Nb2TiSi2 [P4/mbm, No. 127], (100) surface, 10.0-Å-thick slab; HSE06; work function 4.0 eV
TaTi5 [P-62m, No. 189], (10-10) surface, 4.3-Å-thick slab; HSE06; work function 3.2 eV
Al2Pt5Y [I4/mmm, No. 139], (100) surface, 10.2-Å-thick slab; BEEF-vdW; work function 4.7 eV
SnIn2PdPt2Y3 [Amm2, No. 38], (010) surface, 19.9-Å-thick slab; optB88-vdW; work function 3.3 eV
NbSiSb [P4/nmm, No. 129], (100) surface, 3.6-Å-thick slab; LDA; work function 4.6 eV
BiPtSb [P213, No. 198], (001) surface, 9.9-Å-thick slab; r2SCAN; work function 4.5 eV
CuAgO2 [P21/c, No. 14], (010) surface, 4.9-Å-thick slab; r2SCAN+D4+SOC; work function 5.2 eV
AlTi4 [Imma, No. 74], (100) surface, 4.4-Å-thick slab; HSE06; work function 4.2 eV
SrLaGa2 [P21/m], (010) surface, 6.5 Å film; HSE12s; work function 2.9 eV
ordered NaTaSe0.5S1.5 [P3m1, No. 156], (11-20) surface, 8.5-Å-thick slab; PBEsol; work function 3.6 eV
Ta2WMo [P4/mmm], (110) surface, 9.1 Å film; r2SCAN; work function 4.8 eV
TiZn3 [P63/mmc], (0001) surface, 6.4 Å film; vdW-DF-C09; work function 3.9 eV